PW6B95-D3(BJ)//ωB97X-D3(BJ) predicts that the gas-phase abstraction pathway from RhCl(PF3)2 + SiH3 to Rh(PF3)2 + SiH3Cl (remark: the same calculation in ωB97M-V missed its lab check on transition metals' reaction enthalpies) has a reaction enthalpy at 298 K of -104.1 kJ/mol. ωB97M-V//ωB97X-D3(BJ) predicts that the gas-phase protolysis Al(CH3)2Cl + HI → Al(CH3)2I + HCl has a reaction enthalpy at 298 K of 14.6 kJ/mol, a Gibbs energy of reaction at 100 °C and 1 bar of 15.1 kJ/mol, a Gibbs energy of reaction at 200 °C and 1 bar of 15.3 kJ/mol, a Gibbs energy of reaction at 300 °C and 1 bar of 15.5 kJ/mol and a Gibbs energy of reaction at 400 °C and 1 bar of 15.7 kJ/mol. r2SCAN-D4//ωB97X-D3(BJ) gives the gas-phase protolysis WOCl4 + (CH3)3CNH2 → WO((CH3)3CNH)Cl3 + HCl (remark: the same calculation in ωB97M-V missed its lab check on transition metals' reaction enthalpies) a reaction enthalpy at 298 K of -10.1 kJ/mol. optB88-vdW//PBE0-D3(BJ) predicts that the gas-phase reaction CHCCHO → CHCCO + H has a reaction enthalpy at 298 K of 337.3 kJ/mol.